monoclinic Dy2O3 [No. 12] by r2SCAN meta-GGA → ΔEf -3.9 eV atom⁻¹; vs measured: Dy2O3 (Ia-3): formation enthalpy -1863.1 kJ/mol (298 K)
Co20Ni13Tm15 [No. 216] by r2SCAN meta-GGA → ΔEf -0.3 eV atom⁻¹
Au11Mg6ReSc6Sn12 [No. 6] by r2SCAN meta-GGA → ΔEf -0.6 eV atom⁻¹
Co4IrPd4 [No. 139] by r2SCAN meta-GGA → ΔEf 0.0 eV atom⁻¹
CuRb2Se2Te2V [No. 15] by DFT (PBEsol) → ΔEf -0.7 eV atom⁻¹
ClPZn2 [No. 122] by HSEsol → ΔEf -0.6 eV atom⁻¹
CN2Na2 [No. 12] by r2SCAN meta-GGA → ΔEf -0.6 eV atom⁻¹
Au8PdRh6Ru9 [No. 157] by r2SCAN meta-GGA → ΔEf 0.0 eV atom⁻¹
Ba2CeN4Nb [No. 129] by r2SCAN meta-GGA → ΔEf -1.3 eV atom⁻¹
InNNdSb [No. 186] by HSE06 hybrid DFT → ΔEf -0.7 eV atom⁻¹
In2IrLi [No. 225] by DFT (PBEsol) → ΔEf -0.3 eV atom⁻¹
N3ScZn3 [No. 194] by r2SCAN meta-GGA → ΔEf -0.7 eV atom⁻¹
Be2CuGaTe4 [No. 121] by r2SCAN+rVV10 → ΔEf -0.4 eV atom⁻¹
Cs2Hf6N18RbSc9 [No. 162] by r2SCAN meta-GGA → ΔEf -1.8 eV atom⁻¹
C27HfV26 [No. 225] by r2SCAN meta-GGA → ΔEf -0.5 eV atom⁻¹
C3H6B5P5O20 [No. 4] by HSEsol → ΔEf -1.9 eV atom⁻¹
Mo14O76PoV14 [No. 146] by r2SCAN+rVV10 → ΔEf -2.2 eV atom⁻¹
ordered In0.5Al0.5Cl2 [No. 19] by r2SCAN meta-GGA → ΔEf -1.6 eV atom⁻¹
AlAsCdS [No. 29] by r2SCAN meta-GGA → ΔEf -0.7 eV atom⁻¹
CuGeO3 [R-3] by r2SCAN+U → ΔEf -1.4 eV atom⁻¹
C2OsRe4 [No. 194] by r2SCAN meta-GGA → ΔEf -0.1 eV atom⁻¹
K4P2O6·4H2O [Cc] by r2SCAN meta-GGA → ΔEf -1.7 eV atom⁻¹
orthorhombic Mo3O12Y2 [No. 60] by DFT (PBEsol) → ΔEf -2.6 eV atom⁻¹
Lu2N2Zr [No. 164] by r2SCAN+rVV10 → ΔEf -1.6 eV atom⁻¹
S14Se12Ti13 [No. 164] by r2SCAN+rVV10 → ΔEf -1.4 eV atom⁻¹
C12NaNb24O8 [No. 164] by r2SCAN meta-GGA → ΔEf -1.2 eV atom⁻¹
Ac2MgS6Ti [No. 14] by r2SCAN+rVV10 → ΔEf -2.1 eV atom⁻¹
SrPdCu [Imma] by r2SCAN+rVV10 → ΔEf -0.4 eV atom⁻¹
LiSrLaTeO6 [Pc] by r2SCAN meta-GGA → ΔEf -2.5 eV atom⁻¹
As5STh3 [No. 12] by r2SCAN meta-GGA → ΔEf -1.4 eV atom⁻¹
SSeTi [No. 74] by r2SCAN meta-GGA → ΔEf -1.4 eV atom⁻¹
CeCoGe2 [No. 63] by r2SCAN meta-GGA → ΔEf -0.6 eV atom⁻¹